Simulation summary

Task: estimate the PBEsol + Landauer transport result for the asymmetric 52.2° grain boundary (5 -11 3)/(-5 -9 7) (Σ31) in CsCl-type RhAl (remark: the same calculation in r2SCAN missed its lab check on pure metals' clean boundaries; may depend on the cell's size; a form of nearly equal energy has another resistance; may not be converged).
Answer: specific resistance 4.59 fΩ m², average probability that an electron coming from the (5 -11 3) grain is reflected 67.2 %, average probability that an electron coming from the (-5 -9 7) grain is reflected 66.1 % and Landauer G/A 0.1453 ×10¹⁵ S/m²

Task: estimate the r2SCAN + Landauer transport result for the hcp Ru(0001) / Mo-terminated A15 Mo3Si(001) junction (stack order bottom → top, 15:4 coincidence-lattice match, strained by at most 1.1%, twist angle 14° between consecutive crystals' close-packed rows) (remark: this method missed its lab check on sharp joins of pure metals; an idealized interface; may not be converged).
Answer: specific resistance 1.24 fΩ m², 1 − T̄ for electrons incident from the lower Ru (T̄ = mean transmission probability) 72.5 %, ⟨R⟩ from the top Mo<sub>3</sub>Si side 42.6 % and Landauer G/A 0.4626 ×10¹⁵ S/m²

Task: estimate the PBEsol + Landauer transport result for the NiAl(110)/F/NiAl(110) sandwich (CsCl-type NiAl, 3.4 F atoms per nm²) (stacking from bottom to top, close-packed rows parallel) (remark: the same calculation in r2SCAN missed its lab check on sharp joins of pure metals; an idealized interface).
Answer: specific resistance 0.734 fΩ m², electron reflection coefficient R (mean) 43.1 % and Landauer G/A 0.5871 ×10¹⁵ S/m²

Q: What does PBEsol + Landauer transport give for the bcc Mo(110) / Ta-terminated CuAl2-type Ta2Si(110) junction (listed from the bottom up, matched at 10:3 surface cells, strained by up to 2%, each crystal's close-packed rows turned from the last one's by 1°) (remark: the same calculation in r2SCAN missed its lab check on sharp joins of pure metals; an idealized interface)?
A: The specific resistance is 2.90 fΩ m², the 1 − T̄ for electrons incident from the lower Mo (T̄ = mean transmission probability) is 82.0 %, the ⟨R⟩ from the top Ta<sub>2</sub>Si side is 46.4 % and the Landauer G/A is 0.2217 ×10¹⁵ S/m².

Task: estimate the r2SCAN + Landauer transport result for Al substituting for Ir at the asymmetric 52.2° grain boundary (3 -4 0)/(2 -11 10) (Σ75) in CsCl-type IrAl (lowest arrangement found, 5.95 antisite atoms per nm²) (remark: this method missed its lab check on pure metals' clean boundaries; a lower structure may exist; may not be converged).
Answer: specific resistance 15.6 fΩ m², average probability that an electron coming from the (3 -4 0) grain is reflected 82.7 %, average probability that an electron coming from the (2 -11 10) grain is reflected 82.9 % and Landauer G/A 0.05313 ×10¹⁵ S/m²

Q: What does LAK + Landauer transport give for the Σ3 (110)/(114)[1-10] asymmetric tilt grain boundary in bcc W (remark: the same calculation in r2SCAN missed its lab check)?
A: The specific resistance is 1.92 fΩ m², the average probability that an electron coming from the (110) grain is reflected is 56.4 %, the average probability that an electron coming from the (114) grain is reflected is 60.3 % and the Landauer G/A is 0.3040 ×10¹⁵ S/m².

Task: estimate the PBEsol + Landauer transport result for the (113)[1-10] symmetric tilt grain boundary in C11b WSi2 (remark: the same calculation in r2SCAN missed its lab check on pure metals' clean boundaries; sensitive to the cell, as the crystal has few channels).
Answer: specific resistance 20.6 fΩ m², electron reflection coefficient R (mean) 77.3 % and Landauer G/A 0.03744 ×10¹⁵ S/m²

Q: What does PBEsol + Landauer transport give for the Σ11 (77-1)/(-5-57)[1-10] asymmetric tilt grain boundary in fcc Ir (remark: the same calculation in r2SCAN missed its lab check)?
A: The specific resistance is 0.543 fΩ m², the average probability that an electron coming from the (77-1) grain is reflected is 52.8 %, the average probability that an electron coming from the (-5-57) grain is reflected is 50.9 % and the Landauer G/A is 0.9538 ×10¹⁵ S/m².

Task: estimate the PBEsol + Landauer transport result for the Σ21 (111) twist grain boundary in rock-salt TiN (remark: the same calculation in r2SCAN missed its lab check on pure metals' clean boundaries).
Answer: specific resistance 0.913 fΩ m², electron reflection coefficient R (mean) 54.7 % and Landauer G/A 0.5987 ×10¹⁵ S/m²

Q: What does r2SCAN + Landauer transport give for the fcc Rh(111) / 2 atomic planes of bcc Mo(110) / fcc Rh(111) junction (listed from the bottom up, matched at 6:5:6 surface cells, strained by up to 3%, each crystal's close-packed rows turned from the last one's by 19° then 19°, the two leads twinned) (remark: this method missed its lab check on sharp joins of pure metals; an idealized interface; it has moments that may be an artifact)?
A: The specific resistance is 1.09 fΩ m², the electron reflection coefficient R (mean) is 70.9 % and the Landauer G/A is 0.6528 ×10¹⁵ S/m².

Task: estimate the PBEsol + Landauer transport result for the bcc Mo(110) / 7 atomic planes of Ti-terminated rock-salt TiN(111) / bcc Mo(110) junction (listed from the bottom up, matched at 10:9:10 surface cells, strained by up to 0.9%, close-packed rows parallel) (remark: the same calculation in r2SCAN missed its lab check on sharp joins of pure metals; an idealized interface).
Answer: specific resistance 2.33 fΩ m², electron reflection coefficient R (mean) 73.5 % and Landauer G/A 0.3160 ×10¹⁵ S/m²

Q: What does PBEsol + Landauer transport give for the Rh2Si-terminated MnP-type RhSi(101) / 7 atomic planes of Ta-terminated rock-salt TaN(111) / Rh2Si-terminated MnP-type RhSi(101) junction (bottom-to-top order, 4:12:4 commensurate interface supercell (surface cells per layer), max. strain 3.1%, layer-to-layer twist of close-packed rows 11°, then 11°, top and bottom electrodes aligned) (remark: the same calculation in r2SCAN missed its lab check on sharp joins of pure metals; an idealized interface; a layer is distorted or partly rebuilt; sensitive to the cell, as the crystal has few channels)?
A: The specific resistance is 18.9 fΩ m², the electron reflection coefficient R (mean) is 78.1 % and the Landauer G/A is 0.04135 ×10¹⁵ S/m².

Q: What does PBEsol + Landauer transport give for the Σ17 (530)[001] symmetric tilt grain boundary in fcc Au (remark: the same calculation in r2SCAN missed its lab check)?
A: The specific resistance is 0.177 fΩ m², the electron reflection coefficient R (mean) is 13.7 % and the Landauer G/A is 0.7727 ×10¹⁵ S/m².

Task: estimate the r2SCAN + Landauer transport result for the symmetric tilt boundary on the (22-43) plane of hcp titanium, rotation axis [1-100] (remark: this method missed its lab check; its magnetic state is unsure).
Answer: specific resistance 3.27 fΩ m², electron reflection coefficient R (mean) 66.8 % and Landauer G/A 0.2044 ×10¹⁵ S/m²

Q: What does r2SCAN + Landauer transport give for the asymmetric 35.4° grain boundary (1 -4 1)/(-11 -4 5) (Σ27) in fcc Ag (remark: this method missed its lab check)?
A: The specific resistance is 0.162 fΩ m², the average probability that an electron coming from the (1 -4 1) grain is reflected is 12.5 %, the average probability that an electron coming from the (-11 -4 5) grain is reflected is 12.3 % and the Landauer G/A is 0.7663 ×10¹⁵ S/m².

Task: estimate the LDA + Landauer transport result for the B20 CoSi(001) / 4 atomic planes of hcp Ru(0001) / B20 CoSi(001) junction (layers given from bottom to top, coincidence supercell of 5:15:5 surface cells, strain ≤ 1.7%, close-packed directions rotated by 3° then 3° from one crystal to the next) (remark: the same calculation in r2SCAN missed its lab check on sharp joins of pure metals; an idealized interface; sensitive to the cell, as the crystal has few channels; its magnetic state is unsure).
Answer: specific resistance 31.1 fΩ m², electron reflection coefficient R (mean) 70.7 % and Landauer G/A 0.02274 ×10¹⁵ S/m²

Task: estimate the r2SCAN + Landauer transport result for the bcc Mo(110) / Os2Al3-type Os2Al3(110) junction (stack order bottom → top, 13:3 coincidence-lattice match, strained by at most 1.9%, twist angle 2° between consecutive crystals' close-packed rows) (remark: this method missed its lab check on sharp joins of pure metals; an idealized interface).
Answer: specific resistance 2.81 fΩ m², 1 − T̄ for electrons incident from the lower Mo (T̄ = mean transmission probability) 78.9 %, ⟨R⟩ from the top Os<sub>2</sub>Al<sub>3</sub> side 56.3 % and Landauer G/A 0.2403 ×10¹⁵ S/m²

Task: estimate the r2SCAN + Landauer transport result for the bcc W(110) / 1 atomic plane of hcp Ti(0001) / bcc W(110) junction (bottom-up layer order, 15:14:15 surface-cell ratio, up to 1.3% applied strain, close-packed rows parallel) (remark: this method missed its lab check on sharp joins of pure metals; an idealized interface; a layer is distorted or partly rebuilt).
Answer: specific resistance 1.17 fΩ m², electron reflection coefficient R (mean) 48.6 % and Landauer G/A 0.4164 ×10¹⁵ S/m²

Task: estimate the r2SCAN + Landauer transport result for the superlattice extrinsic stacking fault on (1 1 1) with displacement vector 1/3[-1 -1 2] on each of two planes in L12 Al3Sc (remark: this method missed its lab check on pure metals' clean boundaries).
Answer: specific resistance 0.845 fΩ m², electron reflection coefficient R (mean) 31.5 % and Landauer G/A 0.3724 ×10¹⁵ S/m²

Task: estimate the r2SCAN + Landauer transport result for the fcc Rh(111) junction with an C areal density of 12.4 × 10¹⁸ m⁻² between the two Rh leads (stack order from bottom to top, close-packed directions parallel, twin-related electrodes) (remark: this method missed its lab check on sharp joins of pure metals; an idealized interface; it has moments that may be an artifact; a lower structure may exist).
Answer: specific resistance 0.615 fΩ m², electron reflection coefficient R (mean) 57.2 % and Landauer G/A 0.9296 ×10¹⁵ S/m²

Q: What does r2SCAN + Landauer transport give for the Si-terminated fluorite CoSi2(111) / B20 CoSi(001) junction (listed from the bottom up, matched at 5:3 surface cells, strained by up to 2.5%, each crystal's close-packed rows turned from the last one's by 7°) (remark: this method missed its lab check on sharp joins of pure metals; an idealized interface; sensitive to the cell, as the crystal has few channels)?
A: The specific resistance is 27.6 fΩ m², the average electron reflection probability R from the lower CoSi<sub>2</sub> side is 96.6 %, the ⟨R⟩ from the top CoSi side is 61.0 % and the Landauer G/A is 0.02853 ×10¹⁵ S/m².

Q: What does PBEsol + Landauer transport give for the bcc W(110) / about 10 Å of melt-quenched Ta3SiN2 / bcc W(110) junction (the lowest in energy of 3 small samples, listed from the bottom up, close-packed rows parallel) (remark: the same calculation in r2SCAN missed its lab check on sharp joins of pure metals; a learned potential made the glass)?
A: The specific resistance is 3.89 fΩ m², the electron reflection coefficient R (mean) is 77.6 % and the Landauer G/A is 0.1995 ×10¹⁵ S/m².

Task: estimate the r2SCAN + Landauer transport result for the bcc Mo(110) / L12 Al3Lu(111) junction (bottom-up layer order, 18:4 surface-cell ratio, up to 2.3% applied strain, close-packed rows parallel) (remark: this method missed its lab check on sharp joins of pure metals; an idealized interface).
Answer: specific resistance 1.63 fΩ m², 1 − T̄ for electrons incident from the lower Mo (T̄ = mean transmission probability) 71.7 %, ⟨R⟩ from the top Al<sub>3</sub>Lu side 38.3 % and Landauer G/A 0.3366 ×10¹⁵ S/m²

Task: estimate the r2SCAN + Landauer transport result for the (30-35)[1-210] symmetric tilt grain boundary in hcp Ru (remark: this method missed its lab check; may not be converged).
Answer: specific resistance 0.661 fΩ m², electron reflection coefficient R (mean) 53.1 % and Landauer G/A 0.8029 ×10¹⁵ S/m²

Q: What does r2SCAN + Landauer transport give for the Si-terminated fluorite CoSi2(111) / one sheet of h-BN / Si-terminated fluorite CoSi2(111) junction (listed from the bottom up, matched at 4:9:4 surface cells, close-packed rows parallel, the two leads twinned, taking the sheet's zigzag rows) (remark: this method missed its lab check on sharp joins of pure metals; an idealized interface)?
A: The specific resistance is 36.8 fΩ m², the electron reflection coefficient R (mean) is 96.8 % and the Landauer G/A is 0.02629 ×10¹⁵ S/m².

Task: estimate the PBEsol + Landauer transport result for the hcp Ru(0001) / about 10 Å of melt-quenched Ta<sub>3</sub>SiN<sub>2</sub> / hcp Ru(0001) junction (lowest total energy among 3 small samples, stack order bottom → top, close-packed rows aligned parallel) (remark: the same calculation in r2SCAN missed its lab check on sharp joins of pure metals; a learned potential made the glass).
Answer: specific resistance 3.20 fΩ m², electron reflection coefficient R (mean) 84.3 % and Landauer G/A 0.2633 ×10¹⁵ S/m²

Task: estimate the r2SCAN + Landauer transport result for the C11b MoSi2(110) / C54 TiSi2(001) junction (listed from the bottom up, strained by up to 2.8%, close-packed rows parallel, with a the shortest axis and c the longest) (remark: this method missed its lab check on sharp joins of pure metals; an idealized interface; sensitive to the cell, as the crystal has few channels).
Answer: specific resistance 11.0 fΩ m², average electron reflection probability R from the lower MoSi<sub>2</sub> side 46.5 %, ⟨R⟩ from the top TiSi<sub>2</sub> side 89.0 % and Landauer G/A 0.06133 ×10¹⁵ S/m²

Task: estimate the LAK + Landauer transport result for the fcc Al(111)/TaN(111)/fcc Al(111) junction with 7 atomic layers of N-terminated rock-salt TaN (bottom-to-top order, 16:13:16 commensurate interface supercell (surface cells per layer), max. strain 0.5%, layer-to-layer twist of close-packed rows 14°, then 14°, top and bottom electrodes aligned) (remark: the same calculation in r2SCAN missed its lab check on sharp joins of pure metals; an idealized interface).
Answer: specific resistance 10.6 fΩ m², electron reflection coefficient R (mean) 93.6 % and Landauer G/A 0.08824 ×10¹⁵ S/m²

Task: estimate the PBEsol + Landauer transport result for the bcc W(110) / 4 atomic planes of rock-salt TiN(001) / bcc W(110) junction (listed from the bottom up, matched at 15:12:15 surface cells, strained by up to 2.2%, each crystal's close-packed rows turned from the last one's by 8° then 8°) (remark: the same calculation in r2SCAN missed its lab check on sharp joins of pure metals; an idealized interface).
Answer: specific resistance 2.62 fΩ m², electron reflection coefficient R (mean) 69.9 % and Landauer G/A 0.2666 ×10¹⁵ S/m²

Task: estimate the r2SCAN + Landauer transport result for the NiSi grain boundary (MnP structure type, asymmetric, 56°, planes (1 0 2)/(-4 3 -2)) (remark: this method missed its lab check on pure metals' clean boundaries; a lower structure may exist; may not be converged).
Answer: specific resistance 2.58 fΩ m², average probability that an electron coming from the (1 0 2) grain is reflected 59.2 %, average probability that an electron coming from the (-4 3 -2) grain is reflected 61.8 % and Landauer G/A 0.2344 ×10¹⁵ S/m²

Q: What does r2SCAN + Landauer transport give for the bcc W(110) / Al-terminated θ-CuAl2(110) junction (stack order bottom → top, 11:4 coincidence-lattice match, strained by at most 2.3%, twist angle 13° between consecutive crystals' close-packed rows) (remark: this method missed its lab check on sharp joins of pure metals; an idealized interface; may not be converged; a lower structure may exist)?
A: The specific resistance is 2.97 fΩ m², the 1 − T̄ for electrons incident from the lower W (T̄ = mean transmission probability) is 69.4 %, the ⟨R⟩ from the top CuAl<sub>2</sub> side is 72.5 % and the Landauer G/A is 0.2389 ×10¹⁵ S/m².

Task: estimate the PBEsol+SOC + Landauer transport result for a twin boundary on the (21-32) plane of hcp Re (remark: the same calculation in r2SCAN missed its lab check).
Answer: specific resistance 1.44 fΩ m², electron reflection coefficient R (mean) 58.1 % and Landauer G/A 0.4039 ×10¹⁵ S/m²